## gaseous Si2, name: disilicon
binary-encounter-Bethe (BEB) theory on G0W0 levels//ωB97X-D3(BJ) results
remark: not checked against measurements
electron energy at the peak of the ionization cross section: 44 eV

## gaseous Mg(EtCp)F, name: (ethylcyclopentadienyl)fluoromagnesium
binary-encounter-Bethe (BEB) theory on Hartree-Fock orbitals with an ωB97M-V threshold results
remark: not checked against measurements
electron energy at the peak of the ionization cross section: 78 eV

## gaseous CFBrI2, name: bromofluorodiiodomethane
binary-encounter-Bethe (BEB) theory on G0W0 levels//ωB97X-D3(BJ) results
remark: not checked against measurements
electron energy at the peak of the ionization cross section: 62 eV

## gaseous SiClBr2I, name: dibromochloroiodosilane
binary-encounter-Bethe (BEB) theory on G0W0 levels//ωB97X-D3(BJ) results
remark: not checked against measurements
electron energy at the peak of the ionization cross section: 60 eV